DFT results

ZrMnNi4 (space group F-43m) by r2SCAN -> elastic constant C11 282 GPa, elastic constant C12 131 GPa, elastic constant C44 101 GPa
RuMnV2 (space group #123) by r2SCAN -> elastic constant C11 267 GPa, elastic constant C12 62.5 GPa, elastic constant C13 75.9 GPa, elastic constant C33 233 GPa, elastic constant C44 105 GPa, elastic constant C66 97.1 GPa
Li3FeF6 (space group Pna21) by r²SCAN+U -> elastic constant C11 85.5 GPa, elastic constant C12 40.6 GPa, elastic constant C13 33.7 GPa, elastic constant C22 110 GPa, elastic constant C23 44.4 GPa, elastic constant C33 128 GPa
LaMgNi2Ga2 (space group P-3m1) by r2SCAN -> elastic constant C11 168 GPa, elastic constant C12 63.8 GPa, elastic constant C13 49.8 GPa, elastic constant C33 143 GPa, elastic constant C44 37.6 GPa, elastic constant C14 23.4 GPa